The (001) surface of NaMoF₆ [Fm3̄m] (8.4 Å thick layer) was studied in DFT (PBEsol), where its γ_surf equals 0.07 J/m².
Within DFT (PBEsol), UCoGe [Pnma] is found to have a mean atomic volume of 16.2 Å³ per atom.
Within r2SCAN meta-GGA, the (010) surface of Sr₃PdCu [P2₁/m] (8.3 Å thick layer) is found to have an electron work function of 2.63 eV.
SnAgAuInBi [P3m1] was studied in PET-MAD-S 1.6 (machine-learned potential) (remark: doubtful: the cell and its end members may not have kept one structure), where its mixing energy relative to SnAu₂InBi and SnAg₂InBi in the P3m1 structure equals 83.32 meV per atom.
A neutral Ga vacancy (site 2 of 6) in Ga6Te3Se2S [Cm] (36-atom cell) was studied in r2SCAN+D3(BJ), where its avg. 1NN radial relaxation around the defect (+ outward, − inward) equals -0.419 Å and its largest displacement of a host atom equals 0.845 Å.
Within r2SCAN meta-GGA, a carbon-for-oxygen substitution (C_{O}) (4-fold site) in HP-clinoenstatite magnesium metasilicate (site fraction 1/24) is found to have a theoretical width of the largest electronic gap close to EF of 2.519 eV and a theoretical HOMO-LUMO gap of 2.519 eV. As measured, undoped MgSiO3 (enstatite, Pbca) has a band gap of 8.8 eV (300 K, normal-incidence specular reflectance).
The (110) surface of Nb4Ru [C2/m] (12.7 Å film) was studied in WC, where its electron work function equals 3.67 eV.
Within DFT-LDA, the (100) surface of TiCu₄ [I4/m] (11.6 Å thick layer) (remark: doubtful: it includes the strain energy of another functional's geometry) is found to have a γ_surf of 2.48 J/m².
Within sX-LDA, F substituting for O in Fr2NiO2 [I4/mmm] (1 in 10) is found to have a theoretical HOMO-LUMO gap of 1.496 eV, a total spin magnetic moment of the cell of 9 μB and a highest spin moment of any atom of 1.655 μB.
The (110) surface of TaAu₅ [C2/m] (8.3 Å thick layer) was studied in HSE06 hybrid DFT, where its electronic DOS in a window of about ±0.2 eV centered on the Fermi energy equals 0.385 states/eV per atom.
Within r2SCAN meta-GGA, the (001) surface of Ra2PdO3 [Immm] (13.5 Å film) is found to have an electron affinity χ of 1.82 eV.
The (010) surface of Sr₂Ir₂CuSi₃ [Amm2] (8.4 Å thick layer) was studied in HSE06 hybrid DFT, where its electron work function equals 3.54 eV.